DFT results

* dried amorphous SiO2, with strained, exposed Si and 1.4 free OH per nm², tricarbonyl(trimethylenemethane)ruthenium adsorbed on a full inhibitor layer of (dimethylamino)trimethylsilane (bound by SiMe3(NMe2) → SiC3H9* + C2H6N*; 0.7 per nm²), 1.45 nm² cell, gas at 10 Pa: transition-state theory on optB88-vdW//r2SCAN+rVV10 (remark: not checked against measurements; one patch of a glass that a learned potential made; the slab has a lower form; with estimated vibrations) log10 of the equilibrium fractional coverage by the intact molecule, ignoring reactions (250 °C) -5.4
* amorphous HfO2 with 6.7×10¹⁴ OH/cm², reaction [C6H5O3P]H* + Hf(NMe2)4 → [C6H5O3P]Hf(NMe2)3* + HNMe2 (Hf(NMe2)4 = tetrakis(dimethylamido)hafnium) at a full inhibitor layer of phenylphosphonic acid (bound by PhPO3H2 + OH* → PC6H5O3* + H* + H2O; 3.3 per nm²), supercell area 1.19 nm², p_gas = 10 Pa: transition-state theory on r2SCAN+rVV10 (remark: not checked against measurements; from a constrained structure, not a true saddle; one patch of a glass that a learned potential made; the separated products may be too high; the top may be a constrained point on the way into the layer; with estimated vibrations) log10 of the net rate per site in s⁻¹, ignoring competing reactions (150 °C) -8.3, log10 of the net rate per site in s⁻¹, ignoring competing reactions (250 °C) -7.7, log10 of the net rate per site in s⁻¹, ignoring competing reactions (350 °C) -7.4
* clean (100)-oriented TiN surface, reaction [C4H7O2]* + MoO2Cl2 → Cl* + [C4H7O2]MoO2Cl* at a full inhibitor layer of butanoic acid (bound by nPrCOOH → C4H7O2* + ½ H2; 5.6 per nm²), less one molecule per cell,, supercell area 1.78 nm², p_gas = 10 Pa: transition-state theory on r2SCAN+rVV10 (remark: not checked against measurements; from a constrained structure, not a true saddle; no saddle was found; the adsorbed precursor is ionized, so this holds only at about one per cell; with estimated vibrations) log10 of the forward rate per site in s⁻¹, ignoring the reverse reaction (400 °C) 4.2
* bare W(110), (cyclopentadienyl)tris(dimethylamido)hafnium adsorbed on a full inhibitor layer of butanethiol (bound by BuSH → C4H9S* + ½ H2; 6.1 per nm²), less one molecule per cell,, 1.48 nm² cell: r2SCAN+rVV10 (remark: not checked against measurements; the reference layer relaxed to a lower form) molecular adsorption energy (negative if bound) -0.64 eV